Ta2W2S3Se5 (P3m1), neutral Se vacancy (site 1 of 5), 48-atom cell, from the pure elements; rVV10; energy of formation 3.1 eV
CaLaPt$_2$Ni$_6$B$_2$ (#191), neutral antisite Ni on the B sublattice, 36-atom supercell; DFT (PBEsol) (remark: doubtful: the average over energy may be far from the value at the Fermi level itself, and can even change the other way); average DOS within approximately ±0.4 eV of the Fermi level 0.693 states/eV per atom
HfTaSe (#129); r2SCAN-L; average DOS within approximately ±0.4 eV of the Fermi level 0.581 states/eV per atom
Cd$_3$ZnS$_4$ (#160), neutral Cd vacancy defect (site 1 of 3), 32-atom supercell; DFT (PBEsol) (remark: doubtful: the moment doesn't fit the electron count, so bands are partly filled on this k-mesh); cell spin magnetic moment 1.206 μB; highest spin magnetic moment among all atomic sites 0.211 μB
Nb$_3$Ti$_5$C$_8$ (#160); MVS; average DOS within approximately ±0.4 eV of the Fermi level 0.245 states/eV per atom
MgGeSn$_2$O$_6$ (#146), Ga-on-Sn substitution (site 2 of 2), substituted fraction x = 1/8; DFT (r2SCAN); ΔE$_{sub}$ -0.8 eV
Ta$_2$NbN$_3$ (#194); r2SCAN+SOC; average DOS within approximately ±0.4 eV of the Fermi level 0.253 states/eV per atom
Au$_9$Ga$_2$Bi (#191), Cd-on-Ga substitution, substituted fraction x = 1/6; DFT (r2SCAN); average DOS within approximately ±0.4 eV of the Fermi level 0.289 states/eV per atom